Computed values

| crystal | space group | system | theory | result |
|---|---|---|---|---|
| alpha-quartz SiO2 | P3121 | +2% biaxial strain in the (0001) plane | BKS (force field) | elastic strain energy 2.884 meV per atom; mean in-plane stress σ$_{∥}$ (positive = tensile) 1.762 GPa |
| Zn7SSe6 | Imm2 | +2.4% uniaxial strain along [100], other dimensions held | GGA-PBEsol | elastic strain energy 3.938 meV per atom; stress along the uniaxial loading direction (positive for tension) 2.581 GPa |
| Pb2GeSe3 | P-3m1 | +2.4% shear strain between [0001] and [1-100] | PET-OMAD-S (machine-learned potential) | elastic strain energy 2.065 meV per atom; shear stress τ 1.044 GPa |
| Al7PAs6 | R3m | +2.4% uniaxial strain along [0001], other dimensions held | PET-OMat-S (machine-learned potential) | elastic strain energy 5.654 meV per atom; stress along the uniaxial loading direction (positive for tension) 3.222 GPa |
| 2H-silicon carbide | - | [11$\bar{2}$0] axis strained by -1.5%, remaining dimensions unchanged | GGA-PBEsol | elastic strain energy 3.794 meV per atom; stress along the uniaxial loading direction (positive for tension) -7.853 GPa |
| CuIn2Al3O8 | Cm | -1.6% biaxial strain in the (001) plane | SevenNet-l3i5 (machine-learned potential) | elastic strain energy 4.171 meV per atom; mean in-plane stress σ$_{∥}$ (positive = tensile) -3.657 GPa |
| Mg3Al2O6 | R3m | -1.6% biaxial strain in the (0001) plane | PET-MAD-S 1.6 (machine-learned potential) | elastic strain energy 5.943 meV per atom; mean in-plane stress σ$_{∥}$ (positive = tensile) -5.843 GPa |
| Ca$_{3}$MgF$_{8}$ | Cmmm | -2% equibiaxial strain in (010) | PET-MAD-S 1.6+D3(BJ) (machine-learned potential) | elastic strain energy 6.609 meV per atom; mean in-plane stress σ$_{∥}$ (positive = tensile) -4.333 GPa |
| Li$_{4}$TeSeO$_{8}$ | Amm2 | -3% equibiaxial strain in (001) | MACE-MPA-0+D3(BJ) (machine-learned potential) | elastic strain energy 6.705 meV per atom; mean in-plane stress σ$_{∥}$ (positive = tensile) -3.356 GPa |
| In$_{6}$AlBN$_{2}$P$_{6}$ | Imm2 | uniaxially strained by +2.25% along [010] | GGA-PBE | elastic strain energy 3.438 meV per atom; stress along the uniaxial loading direction (positive for tension) 2.337 GPa |
| Ge$_{2}$SiN$_{4}$ | Cc | -2.4% equibiaxial strain in (001) | GGA-PBEsol | elastic strain energy 18.37 meV per atom; mean in-plane stress σ$_{∥}$ (positive = tensile) -11.59 GPa |
| Sn$_{2}$Ge$_{3}$SiN$_{8}$ | Pm | biaxially strained by +2% in the (001) plane, cell otherwise fixed | PET-MAD-S 1.6 (machine-learned potential) | elastic strain energy 11.38 meV per atom; mean in-plane stress σ$_{∥}$ (positive = tensile) 6.665 GPa |
| ZrMoO$_{5}$ | Pm | -0.5% equibiaxial strain in (010) | CHGNet 0.3.0+D3(BJ) (machine-learned potential) | elastic strain energy 0.465 meV per atom; mean in-plane stress σ$_{∥}$ (positive = tensile) -1.003 GPa |
| Pd$_{2}$Ag$_{7}$Cu$_{3}$Sn$_{4}$ | Pm | [001] axis strained by -3.6%, remaining dimensions unchanged | PET-OMat-S (machine-learned potential) | elastic strain energy 8.444 meV per atom; stress along the uniaxial loading direction (positive for tension) -4.507 GPa |
| LAO | I4/mcm | uniaxially strained by -1% along [001] | PET-MAD-S 1.6 (machine-learned potential) | elastic strain energy 0.860 meV per atom; stress along the uniaxial loading direction (positive for tension) -2.634 GPa |
| Si$_{11}$C | Pm | +1% equibiaxial strain in (001) | MACE-MPA-0 (machine-learned potential) | elastic strain energy 2.073 meV per atom; mean in-plane stress σ$_{∥}$ (positive = tensile) 1.748 GPa |